DFT results

AsCuRb2 (space group Cmcm, #63) by r2SCAN+rVV10 => E_f -0.4 eV per atom
Ge6Sn (space group R-3, #148) by r2SCAN+rVV10 => E_f 0.0 eV per atom
Ru4Si3Zn2 (space group R-3m, #166) by r²SCAN => E_f -0.4 eV per atom
CuIrSn2 (space group P-3m1, #164) by r2SCAN+rVV10 => E_f -0.2 eV per atom
BiHf6Mg29N4 (space group P2/m, #10) by r²SCAN => E_f -0.4 eV per atom
Ba3Ca2Cu6Mg6P12Sr4 (space group P-3, #147) by HSE06 => E_f -1.0 eV per atom
thallium(I) sulfide (space group Fd-3m, #227) by r2SCAN+rVV10 => E_f -0.4 eV per atom; vs experiment: Tl2S (R-3): formation enthalpy -97.1 kJ/mol (298 K)
SiC (space group Pbca) by r²SCAN => E_f -0.2 eV per atom; vs experiment: SiC (β, cubic, F-43m): formation enthalpy -65.3 kJ/mol (298 K)
B2C3W5 (space group P-6m2, #187) by r²SCAN => E_f 0.0 eV per atom
Ni2O16Zr7 (space group I41/amd, #141) by r2SCAN+U => E_f -3.3 eV per atom
N3O2Zr4 (space group P63/mmc, #194) by r²SCAN => E_f -2.4 eV per atom
BiLuNa2Te4 (space group Imma, #74) by r2SCAN+rVV10 => E_f -1.1 eV per atom
gadolinium monoxide (space group R-3m, #166) by r2SCAN+rVV10 => E_f -3.1 eV per atom
NbMoS3 (space group P6322) by r²SCAN => E_f -1.1 eV per atom
Li47NO23Tc (space group Pm, #6) by r²SCAN => E_f -1.7 eV per atom
Ga2O5Ti (space group P21/c, #14) by HSE06 => E_f -2.4 eV per atom
Pt3Si7 (space group Im-3m, #229) by r²SCAN => E_f -0.1 eV per atom
C4Zr5 (space group C2/m, #12) by r²SCAN => E_f -1.0 eV per atom
In2Ni4O12RhSb (space group R3, #146) by r²SCAN => E_f -1.3 eV per atom
BaCaMgTe3 (space group Cmcm, #63) by r2SCAN+rVV10 => E_f -1.7 eV per atom
CClN2Sm (space group P21/m, #11) by r²SCAN => E_f -1.4 eV per atom
titanite (calcium titanium silicate) (space group C2/c, #15) by r²SCAN => E_f -3.3 eV per atom; vs experiment: CaTiSiO5 (sphene): formation enthalpy -2596.6 kJ/mol, or -3.364 eV/atom (298.15 K)
BeCo23O24 (space group P1, #1) by r2SCAN+U => E_f -1.3 eV per atom
Ga2MoO6 (space group P42/mnm, #136) by r2SCAN+rVV10 => E_f -2.1 eV per atom
B2HoRu2 (space group Fddd, #70) by r²SCAN => E_f -0.6 eV per atom
YMnBi2 (space group P63/mmc) by r²SCAN => E_f -0.5 eV per atom
In2N7P3 (space group C2, #5) by r²SCAN => E_f -0.4 eV per atom
InCl (space group I-42m) by r2SCAN+rVV10 => E_f -1.0 eV per atom; vs experiment: InCl (cubic, P213): formation enthalpy -186 kJ/mol
Ga7La2Pd3 (space group P-6m2, #187) by r²SCAN => E_f -0.7 eV per atom
Mo2ReAsTe3 (space group P-1) by r²SCAN => E_f -0.2 eV per atom
NOY2 (space group R-3m, #166) by r²SCAN => E_f -2.6 eV per atom
La3CuON2 (space group P4/mmm) by r²SCAN => E_f -1.7 eV per atom